formula	symmetry	theory	net magnetic moment μ [μB/atom]
monoclinic BaGeI₄	P2/c	r2SCAN+rVV10	0.0
CaC2-type lutetium dicarbide	-	r2SCAN+rVV10	0.0
hexagonal SrCu	P6₃/mmc	r2SCAN+rVV10	0.0
cubic Nb₁₂SnGe₂Te	Fm3̄	r2SCAN	0.1
orthorhombic P₅S	Imm2	r2SCAN	0.0
trigonal LuCuSe₂	P3m1	HSE06	0.0
hexagonal Ba₅Tl₅Pb	P6̄m2	r2SCAN	0.0
tetragonal YZnAsO	P4/nmm	r2SCAN	0.0